Simulation summary

According to MACE-MPA-0 (machine-learned potential), Li4CSe6O (space group P31m, trigonal) (remark: doubtful: it relaxed to a cell whose proportions differ from the given one's by over 8%) has a formation enthalpy of -0.43 eV per atom.

According to PBE, VHf2S2Se4 (space group C2/m, monoclinic) (remark: doubtful: it includes the strain energy of another functional's geometry) has a formation enthalpy of -1.09 eV per atom.

At the PBEsol level, Sn2Ge7Si (space group R3m) (remark: doubtful: it includes the strain energy of another functional's geometry) shows a formation enthalpy of 0.06 eV per atom.

According to LDA+SOC, PbSi4CGe4 (space group R3m) (remark: doubtful: it includes the strain energy of another functional's geometry) has a formation enthalpy of 0.42 eV per atom.